{"compound": "amorphous SiO2 with 4.1 OH/nm²", "system": "band of the O-H stretch of OH bonded to Hf (one mode per cell) at the reacting site after the step (O)2Hf(NEtMe)2* + H2O → (O)2Hf(NEtMe)(OH)* + HNEtMe (earlier: Hf(NEtMe)4 binds at O-H and loses NEtMe as HNEtMe, then the grafted group loses NEtMe as HNEtMe to another O-H), 1.5 nm² cell", "method": "rev-vdW-DF2", "remark": "not checked against measurements; one small patch, and a learned potential made the glass; the product may have lower forms", "infrared intensity per cell for polarization perpendicular to the surface [km/mol]": 110}